DFT results

Task: estimate the PBE result for the neutral point defect V_{O} in perovskite KTO (35-site supercell, all Δμ = 0 relative to the elemental phases).
Answer: formation energy 5.84 eV

Task: estimate the AM05 result for a neutral Ge vacancy (site 1 of 2) in Ge3Si3N8 (C2) (28-atom cell, from the pure elements) (remark: doubtful: it includes the strain energy of another functional's geometry).
Answer: formation energy 8.36 eV

Q: What does PET-MAD-S 1.6+D3(BJ) (machine-learned potential) give for a neutral S-on-Pt antisite in SnPtS4 (P2/m) (under -2.25% of biaxial strain in the (001) plane ({10-10} on the underlying hexagonal axes), 24-atom cell, from the pure elements)?
A: The formation energy is 2.60 eV.

Task: estimate the r2SCAN result for a neutral Si-on-Ge antisite in WGeSi (C2/m) (36-atom cell, from the pure elements).
Answer: formation energy -0.61 eV